DFT results

With transition-state theory on optB88-vdW//r²SCAN+rVV10, we obtain for HfCl4 adsorbed on a full inhibitor layer of aniline (bound by aniline + OH* → C6H6N* + H2O; 3.8 per nm²) on amorphous RuO<sub>2</sub> film on Ru(0001) bearing 3.8 OH/nm² (model of the native oxide on Ru) (1.57 nm² surface unit cell) (remark: not checked against measurements; its electronic state is in doubt; one patch of a glass that a learned potential made; with estimated vibrations) a log10 of the rate constant of molecular desorption in s⁻¹ (150 °C) of 12.9.

With transition-state theory on rev-vdW-DF2//r²SCAN+rVV10, we obtain for the reaction O-SiHCl2* + NH3 → O-SiHCl(NH2)* + HCl (co-reactant's ligand exchange; following O-H* + SiHCl3 → O-SiHCl2* + HCl; the grafted Si is bonded to one O of the surface) on α-cristobalite SiO2(101) with 4.9 single silanols per nm² (1.63 nm² cell) (remark: r2SCAN+rVV10 missed its lab check on barriers; the products lie above the transition state) a log10 of the rate of crossing the barrier in s⁻¹ (from the gas at 1 Torr, per free site, 100 °C) of 2.2, a log10 of the rate of crossing the barrier in s⁻¹ (from the gas at 1 Torr, per free site, 200 °C) of 1.9, a log10 of the rate of crossing the barrier in s⁻¹ (from the gas at 1 Torr, per free site, 300 °C) of 1.7, a log10 of the rate of crossing the barrier in s⁻¹ (from the gas at 1 Torr, per free site, 400 °C) of 1.6, a log10 of the rate constant of crossing the barrier in s⁻¹ (from the adsorbed state, 100 °C) of 6.5 and a log10 of the rate constant of crossing the barrier in s⁻¹ (from the adsorbed state, 200 °C) of 7.7.

With r2SCAN, we obtain for P substituting for Si at the (113) twin boundary in C54 TiSi2 (one solute atom per 0.72 nm², with a the shortest axis and c the longest) (remark: not checked against measurements) a segregation energy from a substitutional site in bulk TiSi2 (negative if bound) (most stable site) of -0.20 eV.

Calculations on SiCl<sub>4</sub> adsorption on the pristine 2×1 diamond(100) surface with symmetric dimers (associative (non-dissociative) adsorption at 0.99 nm⁻²) with rev-vdW-DF2//r²SCAN+rVV10 (remark: the same calculation in r2SCAN+rVV10 missed its lab check; at best metastable, as a reacted form is lower in r2SCAN+rVV10) yield an adsorption energy (negative if bound) of -0.38 eV.

With LAK on r²SCAN geometries, we obtain for a Zn atom (neighbours O at 1.89, 1.95 and 1.99 Å; nearest metal Zn at 2.89 Å; 2.05 Å from the defect) at an O vacancy holding one H (charge 0; as H on metal; the missing O was bonded to 1 In, 1 Ga and 1 Zn; nearest metals In at 1.9 Å, Zn at 2.0 Å, Ga at 2.3 Å, In at 2.8 Å and In at 3.5 Å) in amorphous InGaZnO<sub>4</sub> (a-InGaZnO<sub>4</sub>) (remark: not checked against measurements; a learned potential made the glass; it may ionize in a larger cell; the isotropic part lacks core polarization; this form is never the stable one in HSE06) an isotropic ⁶⁷Zn hyperfine coupling of 146 MHz, a principal ⁶⁷Zn hyperfine value (smallest in size) of 137 MHz, a principal ⁶⁷Zn hyperfine value (middle in size) of 142 MHz and a principal ⁶⁷Zn hyperfine value (largest in size) of 158 MHz.

With r2SCAN, we obtain for zinc- and vanadium-codoped wurtzite AlN, with 4.17% and 2.08% of cation sites occupied, respectively (fully relaxed, single Al<sub>45</sub>Zn<sub>2</sub>VN<sub>48</sub> SQS) (remark: the same calculation in r2SCAN+rVV10 missed its lab check) an electromechanical coupling kt² of 6.1 %.

With DD-PBE0, we obtain for an O vacancy in amorphous Ga-Zn oxide (Ga:Zn = 2:1) (168-atom sample no. 5, Fermi level at the conduction band minimum, against ½O2) (remark: a learned potential made the glass; not checked against measurements; a lower path may be missing) a lowest formation energy plus long-range migration barrier (charge +2) of 6.10 eV.

With HSE06 ΔSCF on r²SCAN geometries, we obtain for a silicon monovacancy (VSi) in hafnon (hafnium(IV) silicate) (charge -4, atom: Si with 6 O at 1.80 Å, part of the defect) (remark: such values missed their lab check; the frozen core may make Si's shifts 10 to 20% too large) a core-level Si 2p binding-energy shift (relative to the perfect crystal) of -1.17 eV.

Calculations on an interstitial zinc atom (Zn<sub>i</sub>) in elemental silicon (Si) (charge +1, spin 1/2, about Td symmetry, nucleus: Si with 4 Si at 2.35 to 2.36 Å, 4.72 Å from the atom with the most spin, mean of 4 alike) with PBEsol on HSE06 geometries (remark: probably depends on the cell's size; the isotropic part lacks core polarization) yield an isotropic ²⁹Si hyperfine coupling a of -17.9 MHz and an axial ²⁹Si hyperfine coupling b (A∥ = a + 2b) of -0.20 MHz.

With r²SCAN+rVV10 with HSE06 band edges, we obtain for an interstitial titanium atom (Ti<sub>i</sub>) in indium monoantimonide (InSb) (remark: a lower state may be missing; a further charge may be stable; this method missed its lab check) a lowest stable charge of 0.00 e.

With rev-vdW-DF2, we obtain for the surface reaction Ru(cyclo[CH<sub>2</sub>CHCHCHCHCH])(CO)<sub>3</sub>_ads → Ru(CO)<sub>3</sub>_ads + cyclo[CH<sub>2</sub>CHCHCHCHCH]_ads on Ru(10-15) (remark: this method missed its lab check) an activation barrier from the adsorbed reactant of 0.35 eV.

With scalar-relativistic LDA, we obtain for an isolated pair of neutral C and Zn atoms (lowest electronic state found, relative to the separate atoms) (remark: not checked against measurements) an interaction energy (0.9 Å apart) of 41.46 eV, an interaction energy (1 Å apart) of 25.56 eV, an interaction energy (1.1 Å apart) of 15.29 eV, an interaction energy (1.2 Å apart) of 8.580 eV, an interaction energy (1.3 Å apart) of 4.246 eV and an interaction energy (1.4 Å apart) of 1.505 eV.

With r2SCAN, we obtain for a Zn atom (neighbours O at 1.95, 2.03, 2.04 and 2.49 Å; H at 1.69 Å; nearest metal In at 2.89 Å; 1.69 Å from the defect) at interstitial H (charge -1; as H on metal; nearest metals Zn at 1.7 Å, Zn at 1.8 Å, In at 2.1 Å, Zn at 3.1 Å and Zn at 3.7 Å) in amorphous In-Zn-O with In:Zn = 1:2 (remark: not checked against measurements; a learned potential made the glass; usually not the lowest form at this charge; without the cell's charged background, about 0.2 eV higher per unit of positive charge; with the core hole its sign may differ) an initial-state Zn 1s binding-energy shift (relative to its element's mean in the defect-free film) of 0.40 eV and an initial-state Zn 1s binding-energy shift (relative to the same atom without the defect) of -0.08 eV.

Calculations on CH<sub>3</sub>N(CH<sub>2</sub>)CH<sub>3</sub> adsorbed on Al-terminated γ-TiAl(110) with optB88-vdW//rev-vdW-DF2 (remark: the same calculation in rev-vdW-DF2 missed its lab check) yield a formation energy (against CH4(g), NH3(g) and H2(g)) of 2.06 eV.

With ωB97M-V/SMD//B3LYP-D4 with 12 explicit outer waters and a learned potential's vibrations, we obtain for the aqueous conversion of [ZrF2(OH)2(H2O)2] (octahedral, singlet) to [ZrF2(OH)2(H2O)3] (capped trigonal prismatic, singlet) (balanced by liquid water) (remark: not checked against measurements; unsure by about 10 kJ/mol) a standard Gibbs energy change at 25 °C of 1.0 kJ/mol.

Calculations on solid Al(py)Br3 (molecular crystal in the P21/c structure, primitive cell of 4 formula units) with rev-vdW-DF2 yield a density of 2.351 g/cm³ and a lattice constant along the unique axis of 16.099 Å.